Calculated properties

According to r2SCAN+U, Nb3O8V3 [Cm] has a magnetic moment per atom of 0.0 μB/atom.

According to r²SCAN, famatinite-type Ga3InN4 has a magnetic moment per atom of 0.0 μB/atom.

At the r²SCAN level, Ti2GeSi3 [C2221] shows a magnetic moment per atom of 0.0 μB/atom.

At the HSE level, CSY2 [P63/mmc] shows a magnetic moment per atom of 0.0 μB/atom.

At the HSE level, LaO2SmTe [P3m1] (remark: 4f moments left out) shows a magnetic moment per atom of 0.0 μB/atom.

At the HSE level, KNaCaSiS4 [P21212] shows a magnetic moment per atom of 0.0 μB/atom.

According to vdW-DF-cx, BC2Li3 [Cm] has a magnetic moment per atom of 0.0 μB/atom.

At the r²SCAN level, LaN7Sm2Th4 [P63/mmc] (remark: 4f moments left out) shows a magnetic moment per atom of 0.0 μB/atom.

Measurements on MnSi (phase not stated) find a saturation moment per atom of 0.2 μB (helimagnet, moments aligned by field). According to r²SCAN, MnSi [P4/mmm] has a magnetic moment per atom of 0.0 μB/atom.

At the r²SCAN level, MnW2 [I4/mmm] shows a magnetic moment per atom of 0.0 μB/atom.

At the r2SCANh level, As2Ge5Zn [P-4m2] shows a magnetic moment per atom of 0.0 μB/atom.

According to r2SCAN+U, tetragonal O3SnTi has a magnetic moment per atom of 0.0 μB/atom.

At the HSE level, O6Pb2TiZr [R3m] shows a magnetic moment per atom of 0.0 μB/atom.

According to r2SCAN+U, FeMnO3 [P-1] has a magnetic moment per atom of 0.2 μB/atom.

At the r2SCAN+rVV10 level, P3Pd2S [P21] shows a magnetic moment per atom of 0.0 μB/atom.

According to r2SCAN+rVV10, BeHfTe [Cmcm] has a magnetic moment per atom of 0.0 μB/atom.